DFT results

When the rock-salt scandium monosulfide (110) surface (3.6 Å film) is calculated with DFT-PBEsol, the surface energy is 1.15 J/m². We ran DFT (LDA) on a sheet of NaGeI3 [P21/m] (1 layer) and found that its theoretical electronic band gap is 2.76 eV. When SbOBr [P4/nmm] is calculated with DFT (LDA), the mean atomic volume is 18.9 Å3/atom. We ran PET-OMat-S (machine-learned potential) on the nickel diantimonide (100) surface [#58] (10.4 Å film) and found that its surface energy is 0.98 J/m². We ran PBE+D3(BJ) on a two-dimensional crystal of ordered WS$_{1.5}$Se$_{0.5}$ [#8] (2 layers) and found that its mean nearest-neighbour distance is 2.427 Å, its thickness d from the bottommost to the topmost atom is 9.706 Å and its average interlayer spacing is 6.179 Å. In the lab, Mo2C (Pbcn) shows a formation enthalpy of -52.3 kJ/mol (orthorhombic, 298 K). We ran BLYP on orthorhombic dimolybdenum carbide (remark: doubtful: it includes the strain energy of another functional's geometry) and found that its formation energy is -0.17 eV atom⁻¹. When a neutral Nb monovacancy (V$_{\mathrm{Nb}}$) in Cu$_2$Nb [#227] (24-atom cell) is calculated with DFT-PBEsol, the average outward displacement of the defect's nearest neighbors is -0.012 Å and the maximum host-atom displacement is 0.067 Å. We ran DFT-PBE on In2GaN3 [Cmc21] and found that its K$_0$ is 135 GPa. When a neutral Pb monovacancy (V$_{\mathrm{Pb}}$) (site 2 of 2) in Pb$_4$S$_2$Se$_3$Sn [#12] (30-atom cell, from the pure elements) is calculated with DFT-r2SCAN, the defect formation energy is 1.91 eV. When Ga$_{12}$SbSe$_3$Te$_8$ [#157] (middle pair) is calculated with r²SCAN+D3(BJ) (remark: doubtful), the energy change ΔE on forming the pair from isolated defects is 0.050 eV. When a neutral Si self-interstitial (Si$_{\mathrm{i}}$) in ordered Ge$_{0.8}$Si$_{0.2}$ [#12] (30-atom cell, Si-rich) is calculated with DFT-r2SCAN (remark: doubtful: it includes the strain energy of another functional's geometry), the defect formation energy is 3.70 eV. We ran LAK on the β-mercuric sulfide (110) surface [#216] (4.2 Å film) and found that its electron affinity (EA) is 4.28 eV. When a two-dimensional crystal of O$_5$S$_3$W$_4$ [#8] (1 layer) is calculated with HSEsol, the theoretical electronic band gap is 2.04 eV. We ran DFT-PBE on K2AgBiSb2 [P-4m2] and found that its density of electronic states g(E) within roughly 0.4 eV on either side of the Fermi level is 0.170 states/eV per atom. In the lab, bulk AlZr3 (Pm-3m) shows a band gap of 0 eV (a metal, no gap). When the AlZr$_3$ (111) surface [#221] (7.6 Å film) is calculated with BLYP, the theoretical electronic band gap is 0.00 eV. We ran DFT (LDA) on the (100) surface of Si3C2Ge [I-4m2] (4.9 Å film) and found that its theoretical electronic band gap is 0.00 eV.